GaTaSe4 (P2/m, no. 10), +1.5% [001] uniaxial strain; PBE+D3(BJ); D(E) averaged from about 0.2 eV below to about 0.2 eV above EF: 0.302 states/eV per atom; energy relative to the unstrained structure: 1.229 meV atom⁻¹; uniaxial tensile stress (negative in compression): 1.222 GPa
CuGeO2 (Cmc2_1, no. 36), lattice fixed to that of SnGeO2; rev-vdW-DF2; D(E) averaged from about 0.2 eV below to about 0.2 eV above EF: 0.920 states/eV per atom; degree of spin polarisation around EF: -29.08 %; maximum site-projected spin moment: 0.255 Bohr magnetons
TiVP2 (Imm2, no. 44), (010) biaxial strain, ε∥ = +2.4%, ε⊥ = 0; GGA-PBEsol (remark: doubtful: the smearing may have much effect on the result); D(E) averaged from about 0.2 eV below to about 0.2 eV above EF: 0.999 states/eV per atom; average electron speed at the Fermi level: 1.711 10⁵ m/s; maximum site-projected spin moment: 0.000 Bohr magnetons
rock-salt YBi (Fm-3m); AM05; D(E) averaged from about 0.2 eV below to about 0.2 eV above EF: 0.154 states/eV per atom; average electron speed at the Fermi level: 7.489 10⁵ m/s
LaY (P-6m2, no. 187), +3.6% biaxial strain parallel to (0001); SCAN (remark: doubtful); D(E) averaged from about 0.2 eV below to about 0.2 eV above EF: 1.863 states/eV per atom; energy relative to the unstrained structure: 14.56 meV atom⁻¹
PrPd2Sb2 (I4/mmm, no. 139), lattice fixed to that of PrNi2Sb2; GGA-PBE (remark: doubtful); D(E) averaged from about 0.2 eV below to about 0.2 eV above EF: 1.765 states/eV per atom
MoRu9 (P-6m2, no. 187), (0001) biaxial strain, ε∥ = -1.5%, ε⊥ = 0; GGA-PBE; D(E) averaged from about 0.2 eV below to about 0.2 eV above EF: 0.831 states/eV per atom
CrMoN2 (R-3m, no. 166); GGA-PBE (remark: not the ground state); D(E) averaged from about 0.2 eV below to about 0.2 eV above EF: 0.525 states/eV per atom; average electron speed at the Fermi level: 4.103 10⁵ m/s; degree of spin polarisation around EF: 36.60 %; maximum site-projected spin moment: 2.779 Bohr magnetons
PbGe (F-43m, no. 216), -0.8% [111] uniaxial strain; r2SCAN+rVV10; D(E) averaged from about 0.2 eV below to about 0.2 eV above EF: 0.138 states/eV per atom; energy relative to the unstrained structure: 0.493 meV atom⁻¹; uniaxial tensile stress (negative in compression): -0.605 GPa
antifluorite Mg2Pb, +2% [110] uniaxial strain; GGA-PBEsol; D(E) averaged from about 0.2 eV below to about 0.2 eV above EF: 0.106 states/eV per atom; energy relative to the unstrained structure: 1.693 meV atom⁻¹; uniaxial tensile stress (negative in compression): 1.065 GPa
PdPb2 (I4/mcm, no. 140), -1.5% [001] uniaxial strain; GGA-PBE; D(E) averaged from about 0.2 eV below to about 0.2 eV above EF: 0.514 states/eV per atom; energy relative to the unstrained structure: 1.212 meV atom⁻¹; uniaxial tensile stress (negative in compression): -1.149 GPa
TiCrCN (P4/mmm, no. 123), lattice fixed to that of TiHfCN; GGA-PBE (remark: doubtful); D(E) averaged from about 0.2 eV below to about 0.2 eV above EF: 0.364 states/eV per atom; degree of spin polarisation around EF: 56.82 %
ordered PdGe0.5Si0.5 (P2_1, no. 4), -1.2% biaxial strain parallel to (001); GGA-PBEsol; D(E) averaged from about 0.2 eV below to about 0.2 eV above EF: 0.289 states/eV per atom; energy relative to the unstrained structure: 1.473 meV atom⁻¹; average in-plane stress (tensile positive): -1.079 GPa
Ta4VC5 (R-3m, no. 166); GGA-PBE; D(E) averaged from about 0.2 eV below to about 0.2 eV above EF: 0.383 states/eV per atom
V3As2Se3 (P-62m, no. 189); DFT-LDA; D(E) averaged from about 0.2 eV below to about 0.2 eV above EF: 0.797 states/eV per atom; degree of spin polarisation around EF: 42.60 %; maximum site-projected spin moment: 1.247 Bohr magnetons
SnMoS4 (P2/m, no. 10); rev-vdW-DF2; D(E) averaged from about 0.2 eV below to about 0.2 eV above EF: 0.394 states/eV per atom
CoAg3 (Cmmm); r²SCAN; D(E) averaged from about 0.2 eV below to about 0.2 eV above EF: 0.502 states/eV per atom; average electron speed at the Fermi level: 6.719 10⁵ m/s; degree of spin polarisation around EF: -45.72 %; maximum site-projected spin moment: 1.971 Bohr magnetons
ReZn (Pm-3m, no. 221), lattice fixed to that of MnZn; WC; D(E) averaged from about 0.2 eV below to about 0.2 eV above EF: 0.709 states/eV per atom; average electron speed at the Fermi level: 6.413 10⁵ m/s
Nb2TiVSi4 (Pmm2, no. 25), under uniaxial strain of +2.4% in the [100] direction, other dimensions fixed; GGA-PBEsol; D(E) averaged from about 0.2 eV below to about 0.2 eV above EF: 0.536 states/eV per atom; energy relative to the unstrained structure: 5.877 meV atom⁻¹; uniaxial tensile stress (negative in compression): 5.144 GPa
IrAsI, two-dimensional crystal, +3% equibiaxial in-plane strain; WC; D(E) averaged from about 0.2 eV below to about 0.2 eV above EF: 0.810 states/eV per atom
TiSi (Cmmm); GGA-PBE; D(E) averaged from about 0.2 eV below to about 0.2 eV above EF: 0.589 states/eV per atom
InSbPAs (Pmm2), +1.5% biaxial strain in the (010) plane, other dimensions held; GGA-PBEsol; D(E) averaged from about 0.2 eV below to about 0.2 eV above EF: 0.266 states/eV per atom; energy relative to the unstrained structure: 3.065 meV atom⁻¹; average in-plane stress (tensile positive): 1.334 GPa
La2TiScO6 (P4/mmm, no. 123); GGA-PBEsol; D(E) averaged from about 0.2 eV below to about 0.2 eV above EF: 0.475 states/eV per atom
Cs3Bi2 (C2/c, no. 15), +1% [100] uniaxial strain; r²SCAN; D(E) averaged from about 0.2 eV below to about 0.2 eV above EF: 1.178 states/eV per atom
PtNiTe2 (P-3m1), +0.75% uniaxial strain along [1-100]; DFT-LDA; D(E) averaged from about 0.2 eV below to about 0.2 eV above EF: 0.644 states/eV per atom
PtNiGeSi (Pm, no. 6); GGA-PBE; D(E) averaged from about 0.2 eV below to about 0.2 eV above EF: 0.250 states/eV per atom
CrPtS4 (P2/m); LDA (VWN); D(E) averaged from about 0.2 eV below to about 0.2 eV above EF: 0.441 states/eV per atom; degree of spin polarisation around EF: 46.40 %; maximum site-projected spin moment: 2.349 Bohr magnetons
PbTaO3 (Pm-3m, no. 221); GGA-PBE; D(E) averaged from about 0.2 eV below to about 0.2 eV above EF: 0.440 states/eV per atom
CuBiTe2 (R3m), at 2 GPa; GGA-PBE; D(E) averaged from about 0.2 eV below to about 0.2 eV above EF: 0.361 states/eV per atom
MoIr9 (P-6m2, no. 187); r²SCAN; D(E) averaged from about 0.2 eV below to about 0.2 eV above EF: 1.039 states/eV per atom
TaIr3 (Pm-3m), on the lattice of CrIr3; GGA-PBEsol; D(E) averaged from about 0.2 eV below to about 0.2 eV above EF: 0.316 states/eV per atom; average electron speed at the Fermi level: 6.866 10⁵ m/s
Fe3Co2Pd (Cmmm); revPBE; D(E) averaged from about 0.2 eV below to about 0.2 eV above EF: 0.940 states/eV per atom; degree of spin polarisation around EF: -71.85 %; maximum site-projected spin moment: 2.951 Bohr magnetons